[r²SCAN] hexagonal Ba3Te2O9 in P6_3/mmc, hexagonal: E_f = -2.16 eV per atom